Calculated properties

Ti2BiAs in P63/mmc by r²SCAN → optical reflectivity R at 450 nm 53 %, optical reflectivity R at 550 nm 49 %, optical reflectivity R at 633 nm 45 %, optical reflectivity R at 650 nm 45 %